DFT results

Crystal & Space group & Case & Functional & Remark & Total magnetic moment per cell [μB] & Highest spin moment of any atom [μB] \\
\hline
tetragonal BiOI & P4/nmm & Ti substituting for Bi, 1 in 8 & LDA & doubtful: the moment doesn't fit the electron count, so bands are partly filled on this k-mesh & 0.778 & 0.708 \\
Ge$_3$SiO$_8$ & P2/m & neutral vacant germanium site (Va$_\text{Ge}$) (site 2 of 2), 48-site supercell & PBE & doubtful: the moment doesn't fit the electron count, so bands are partly filled on this k-mesh & 3.283 & 0.375 \\
H$_4$PF & P6$_3$mc & neutral vacant hydrogen site (Va$_\text{H}$) (next to 1 F), 36-site supercell & PBE+D3 & - & 1 & 0.407 \\
Mg$_6$S$_4$SeTe & P3m1 & substitutional chlorine on the sulfur site (Cl$_\text{S}$) (site 2 of 4), site fraction 1/16 & PBEsol & doubtful: the moment doesn't fit the electron count, so bands are partly filled on this k-mesh & 0.556 & 0.015 \\
MnBi$_2$Te$_4$ & R$\bar{3}$m & neutral vacant tellurium site (Va$_\text{Te}$) (next to 3 Bi), 28-site supercell & PBE+D3(BJ) & - & 20 & 4.181 \\
Mg$_2$TiGeO$_6$ & R3 & substitutional copper on the magnesium site (Cu$_\text{Mg}$) (site 1 of 2), site fraction 1/8 & PBEsol & - & 1 & 0.620 \\
Sc$_2$InAl$_3$N$_6$ & Amm2 & neutral vacant scandium site (Va$_\text{Sc}$) (site 1 of 2), 24-site supercell & revPBE & doubtful: the moment doesn't fit the electron count, so bands are partly filled on this k-mesh & 1.83 & 0.211 \\
Ge$_4$SnSiN$_8$ & P1 & neutral vacant nitrogen site (Va$_\text{N}$) (site 2 of 8), 28-site supercell & PBE & doubtful & 0.481 & 0.043 \\
WSeS & P$\bar{6}$m2 & neutral vacant tungsten site (Va$_\text{W}$) (next to 6 S), 24-site supercell & PBE+D3(BJ) & doubtful: the moment doesn't fit the electron count, so bands are partly filled on this k-mesh & 0.699 & 0.115 \\
Zn2GaAl3O8 & R-3m & In substituting for Zn, 1 in 4 & PW91 & doubtful & 0.107 & 0.020 \\
WMo$_3$S$_6$Se$_2$ & P3m1 & substitutional phosphorus on the sulfur site (P$_\text{S}$) (site 4 of 6), site fraction 1/18 & PBE+D3(BJ) & doubtful & 0.200 & 0.033 \\
Li$_{12}$WMoN$_8$ & P$\bar{4}$m2 & neutral vacant lithium site (Va$_\text{Li}$) (site 1 of 4), 44-site supercell & WC & - & 0.916 & 0.148 \\
MgZnSi$_2$O$_6$ & R3 & substitutional gallium on the silicon site (Ga$_\text{Si}$) (site 2 of 2), 25% Ga doping & PBE & doubtful & 0.999 & 0.143 \\
MgZnO2 & R3m & Ni substituting for Zn (site 1 of 2), 1 in 8 & r2SCAN & - & 2 & 1.604 \\
ScInAl$_2$O$_6$ & R3 & neutral vacant aluminum site (Va$_\text{Al}$) (site 2 of 2), 40-site supercell & r2SCAN & - & 3 & 0.514 \\
vacancy-ordered double perovskite Rb$_2$TeBr$_6$ & - & neutral bromine self-interstitial (Br$_\text{i}$), 36-site supercell & r2SCAN & - & 1 & 0.395 \\